Calculated properties

With r2SCAN, we obtain for TiNbAu in P-3m1 a resistivity at 300 K of 77 μΩ cm.
Calculations on ScZr2ZnCu2Al3 in #38 with PBEsol (remark: doubtful) yield a resistivity at 300 K of 63 μΩ cm.
With r2SCAN, we obtain for Hf4SbC2As in #187 a resistivity at 300 K of 58 μΩ cm.
Calculations on HfNbSnC in #164 with PBEsol yield a resistivity at 300 K of 18 μΩ cm.
With PBEsol, we obtain for TiTaWMo in Cmm2 a resistivity at 300 K of 17 μΩ cm.
Calculations on SrCuZn2In in #44 (in the unit cell of SrAgZn2In) with PBEsol yield a resistivity at 300 K of 19 μΩ cm.
Calculations on Sc4TiN4 in #87 with PBEsol yield a resistivity at 300 K of 25 μΩ cm.
With PBEsol, we obtain for VWCN in #156 (+1.6% strain along the [11-20] axis, no transverse cell relaxation) (remark: doubtful) a resistivity at 300 K of 23 μΩ cm.